Ti2NiB2 [P4/mbm] by optB88-vdW → near-Fermi-level density of states (DOS, window half-width ≈ 0.4 eV) 0.624 states/eV per atom
theta-TaN [No. 187] by SG4 → near-Fermi-level density of states (DOS, window half-width ≈ 0.4 eV) 0.060 states/eV per atom
MoSi5C6 [No. 156] by DFT-r2SCAN → near-Fermi-level density of states (DOS, window half-width ≈ 0.4 eV) 0.170 states/eV per atom
AgCu6 [R-3], Pt substituting for Ag, 1 in 4 by DFT-HSE06 → near-Fermi-level density of states (DOS, window half-width ≈ 0.4 eV) 0.243 states/eV per atom
Ti3Pd5 [No. 123] by SOGGA → near-Fermi-level density of states (DOS, window half-width ≈ 0.4 eV) 0.788 states/eV per atom
Ca2RhIr3Sn4 [No. 21] by DFT-r2SCAN → near-Fermi-level density of states (DOS, window half-width ≈ 0.4 eV) 0.471 states/eV per atom
Y8GeSe3S3 [R-3m] by MGGAC → near-Fermi-level density of states (DOS, window half-width ≈ 0.4 eV) 0.401 states/eV per atom
gamma-MoC [P-6m2], Lu substituting for Mo, 1 in 18 by DFT-PBEsol → near-Fermi-level density of states (DOS, window half-width ≈ 0.4 eV) 0.344 states/eV per atom
SrIr2Si2 [No. 139], neutral native Ir interstitial (Ir_i), 25-atom cell by DFT-r2SCAN → near-Fermi-level density of states (DOS, window half-width ≈ 0.4 eV) 0.241 states/eV per atom
Ga5Al3N5P3 [P3m1], In substituting for Ga (site 4 of 5), 1 in 15 by DFT-r2SCAN → near-Fermi-level density of states (DOS, window half-width ≈ 0.4 eV) 0.055 states/eV per atom
SrY2Sn9 [No. 123], substitutional In impurity at the Sn site (InSn) (site 1 of 4), 1 in 18 by r2SCAN-L → near-Fermi-level density of states (DOS, window half-width ≈ 0.4 eV) 0.463 states/eV per atom
YbVO4 [I41/amd], Hf substituting for Yb, 1 in 6 by DFT-r2SCAN (remark: 4f moments left out) → near-Fermi-level density of states (DOS, window half-width ≈ 0.4 eV) 0.324 states/eV per atom, spin polarization near EF 38.76 %, total spin magnetic moment of the cell 0.807 Bohr magnetons, max. atomic spin moment ms 0.192 Bohr magnetons